DFT results

- Zn$_{5}$Sc$_{6}$Ge in Cmmm: r²SCAN V$_{zz}$ at the Ge nucleus 1.46 ×10²¹ V/m², EFG asymmetry parameter η at the Ge site 0.62, magnitude of the Ge quadrupole coupling constant 6.91 MHz, highest NQR transition frequency for Ge 1.12 MHz
- Cr$_{3}$VHf$_{2}$ in R$\bar{3}$m: r²SCAN V$_{zz}$ at the Hf nucleus 4.21 ×10²¹ V/m², EFG asymmetry parameter η at the Hf site 0.37, magnitude of the Hf quadrupole coupling constant 343 MHz, highest NQR transition frequency for Hf 72.4 MHz, V$_{zz}$ at the V nucleus 1.41 ×10²¹ V/m², EFG asymmetry parameter η at the V site 0.18
- MgNiF4 in Cmmm: r²SCAN+U shear modulus G 49.1 GPa, Young modulus 129 GPa, Poisson's ratio ν 0.31, mass density 4.00 g/cc, bulk modulus B 114 GPa, A$_{U}$ 1.7
- Te3Br in P-1: HSE06 calculated minimum direct energy gap 1.35 eV, calculated band gap including spin-orbit coupling 1.13 eV, calculated SOC-corrected minimum direct gap 1.23 eV
- Rh$_{5}$Th$_{2}$Ge$_{2}$ in P4/mmm: r²SCAN unscreened plasma frequency 3.30 eV, square root of the mean-square Fermi velocity 4.80 ×10⁵ m/s, figure of merit ρ$_{0λ}$ 24.1 ×10⁻¹⁶ Ω m², plasma frequency along the direction where it is lowest 2.73 eV, largest principal plasma frequency 3.55 eV, ρλ product along the best axis 19.6 ×10⁻¹⁶ Ω m²
- Zr$_{2}$TeS$_{3}$ in C2/m: r²SCAN+rVV10 conduction-band effective mass 0.81 m_e
- (NH4)2Ge7O15 in C2/c: r²SCAN shifted to the HSE06 gap refractive index in the long-wavelength limit 1.67, electronic part of the relative permittivity (ε$_{el}$) 2.78, RI at 589 nm 1.69, birefringence in the long-wavelength limit 0.011, optical birefringence at 589 nm 0.012, Abbe number (ν$_{d}$) 51
- C$_{10}$H$_{17}$NO$_{5}$S in P$\bar{1}$: HSE06 calculated minimum direct energy gap 6.29 eV, calculated band gap including spin-orbit coupling 6.27 eV
- Rb3ICl2 in P-3m1: r²SCAN+rVV10 d$_{NN}$(Rb–Cl) 3.30 angstrom, d$_{NN}$(Rb–I) 3.59 angstrom
- BiAu$_{6}$Ag$_{5}$ in Immm: r²SCAN density of states at the Fermi energy including spin-orbit interaction 0.29 per eV per atom
- Al$_{4}$Ag$_{8}$Y in I4/mmm: r²SCAN color coordinate L* 80, CIELAB red-green coordinate a* 6, CIELAB b* 3, CIELAB chroma C* 7
- RuZnKCl$_{6}$ in P312: r²SCAN+rVV10 d$_{NN}$(Ru–Cl) 2.37 angstrom, d$_{NN}$(Zn–Cl) 2.45 angstrom, d$_{NN}$(K–Cl) 3.07 angstrom
- MoNbTa$_{2}$ in F$\bar{4}$3m: r²SCAN avg. Bader vol. (Ta) 17.5 Å³, avg. Bader vol. (Nb) 15.7 Å³, avg. Bader vol. (Mo) 18.6 Å³
- CrPd5Au6 in Immm: r²SCAN absolute local spin moment on Cr including SOC 3.67 Bohr magnetons
- BaPdSe$_{2}$O$_{6}$ in C2/c: r²SCAN number of electrons in occupied 5p states per Ba atom 5.9, Ba 5p-band center vs. VBM (occupied states) -11.32 eV, number of electrons in occupied 4d states per Pd atom 8.5, Pd 4d-band center vs. VBM (occupied states) -1.78 eV, number of electrons in occupied 4p states per Se atom 2.1, Se 4p-band center vs. VBM (occupied states) -5.66 eV
- TaNb14Ga in P4/mmm: r²SCAN unscreened plasma frequency 5.38 eV, square root of the mean-square Fermi velocity 3.95 ×10⁵ m/s, figure of merit ρ$_{0λ}$ 7.19 ×10⁻¹⁶ Ω m², plasma frequency along the direction where it is lowest 5.35 eV, largest principal plasma frequency 5.43 eV, ρλ product along the best axis 6.99 ×10⁻¹⁶ Ω m²
- Pa$_{2}$MnLiSe$_{6}$ in R3: r²SCAN+rVV10 cell volume per atom 26 A^3/atom
- Ca2GaMoO6 in P21/c: r²SCAN+U net spin moment 0.1 μB per atom
- Ru$_{2}$ZrSi$_{2}$ in I4/mmm, Ru-99 Mossbauer data: r²SCAN Ru Mössbauer isomer shift with respect to ruthenium metal -0.25 mm/s, eQV_zz(Ru) 0.44 mm/s, V$_{zz}$ at the Ru nucleus 5.66 ×10²¹ V/m², EFG asymmetry parameter η at the Ru site 0.00
- C16H24CaN6O10S4 in P-1: r²SCAN+rVV10 valence-band separation E$_{v1}$ − E$_{v2}$ 0.01 eV
- Fe$_{2}$WB$_{4}$ in Immm: r²SCAN density of states at the Fermi energy including spin-orbit interaction 0.31 per eV per atom, atomization energy per atom with SOC 6.18 eV atom⁻¹
- Pd7SnAs2 in I4/mmm: r²SCAN avg. Bader vol. (Pd) 17.0 Å³, avg. Bader vol. (Sn) 16.1 Å³, avg. Bader vol. (As) 14.8 Å³
- Fe$_{4}$HfY in F$\bar{4}$3m: r²SCAN cell volume per atom 15 A^3/atom
- Tl3HoSc2Se6 in C2/m: r²SCAN+rVV10 d$_{NN}$(Sc–Se) 2.72 angstrom, d$_{NN}$(Ho–Se) 2.82 angstrom, d$_{NN}$(Tl–Se) 3.22 angstrom